Simulation summary

[hybrid DFT (HSE06)] zinc-blende GaAs in F-43m, vacancy of As, charge +2, spin 1/2, about C3v symmetry, nucleus: As with 4 Ga at 2.41 to 2.48 Å, 2.41 Å from the atom with the most spin, mean of 3 alike (remark: this charge is never the stable one; the isotropic part lacks core polarization; in a test radical the isotropic part was over 25% off the all-electron value): ⁷⁵As isotropic hfcc = 1.07 MHz, ⁷⁵As anisotropic HFCC (A∥ − A_iso)/2 = 5.49 MHz
[r2SCAN on HSE06 geometries] alpha-quartz SiO2 in P3221, As on Si's site next to As on Si's site, charge +1, spin 1/2, about C1 symmetry, nucleus: As with 4 O at 1.68 Å, part of the defect, 3.15 Å from the atom with the most spin (remark: this charge is never the stable one; the isotropic part lacks core polarization; in a test radical the isotropic part was over 25% off the all-electron value): ⁷⁵As isotropic hfcc = -7.07 MHz, ⁷⁵As anisotropic HFCC (A∥ − A_iso)/2 = 4.57 MHz